Computed values

When the recoil ejection of Si from the surface of Si(111), with one Cl on each top Si atom (kick along the outward normal to the Si atom, which has 4 Si-Si bonds to the surface and lies 2.83 Å below the highest atom, 1.15 nm² cell at 0 K, one trajectory after a recoil of 14.1 eV) is calculated with r²SCAN molecular dynamics, the local magnetic moment in the atomic spheres of the Si at 5.56 fs is 0.00 μB, the local magnetic moment in the atomic spheres of the Si at 11.5 fs is 0.00 μB, the local magnetic moment in the atomic spheres of the Si at 16.82 fs is 0.00 μB, the local magnetic moment in the atomic spheres of the Si at 23.93 fs is 0.18 μB, the local magnetic moment in the atomic spheres of the Si at 32.14 fs is 0.09 μB and the local magnetic moment in the atomic spheres of the Si at 39.62 fs is 0.02 μB.